formula; symmetry; case; theory; remark; result
TaWB2; Amm2, orthorhombic; (111) surface plane; RPBE; on the TaB side of (111), O next to Ta, H to B and Ta; "barrier to splitting adsorbed H2O in RPBE 0.50 eV; transition-state energy for splitting H2O in RPBE -0.16 eV; energy of H2O's fragments side by side in RPBE -1.39 eV"
trititanium aluminide; P6_3/mmc, hexagonal; (0001) surface plane; RPBE; on (0001), next to Ti; "barrier to splitting adsorbed H2O in RPBE 0.20 eV; transition-state energy for splitting H2O in RPBE -0.28 eV"
YRu2B2; Fddd, orthorhombic; (111) surface plane; RPBE; on (111), O next to Y, H to Ru and Y; "barrier to splitting adsorbed H2O in RPBE 0.34 eV; transition-state energy for splitting H2O in RPBE -0.453 eV"
B1 hafnium mononitride; -; (100) surface plane; RPBE; on (100), O next to Hf, H to Hf and N; "barrier to splitting adsorbed H2O in RPBE 0.41 eV; transition-state energy for splitting H2O in RPBE -0.03 eV"
Ti3V3Ge5; C2/m, monoclinic; (100) surface plane; RPBE; on (100), next to Ti; "barrier to splitting adsorbed H2O in RPBE 0.56 eV; transition-state energy for splitting H2O in RPBE -0.452 eV"
YZr2N3; P-3m1, trigonal; (01-12) surface plane; RPBE; on (01−12), O next to Y, H to N and Y; "barrier to splitting adsorbed H2O in RPBE 0.12 eV; transition-state energy for splitting H2O in RPBE -0.35 eV"
Sc4TiN5; C2/m, monoclinic; (31-2) surface plane; RPBE; on (31−2), O next to Sc, H to N and Sc; "barrier to splitting adsorbed H2O in RPBE 0.10 eV; transition-state energy for splitting H2O in RPBE -0.26 eV"